DFT results

When an In dopant on a Ge site (InGe) in tetragonal GeMoO8Y2 [I-4] (1/4 substitution) is calculated with DFT-PBEsol, the substitution energy is 3.3 eV.